- Si-I, Te–C complex (Te$_\text{Si}$–C$_\text{Si}$), charge 0, atom: Te with 3 Si at 2.58 Å and 1 C at 3.06 Å, part of the defect: r2SCAN ΔSCF (remark: such values missed their lab check, which had only other elements; one k-point can split like atoms by about 0.3 eV) Te 3d binding energy minus that of tellurium substituting for silicon in charge state +2 -1.35 eV, initial-state Te 3d binding-energy shift with respect to the Te_Si defect with charge +2 -1.44 eV, final-state contribution to the Te 3d core-level shift relative to Te on the Si site in charge state +2 0.09 eV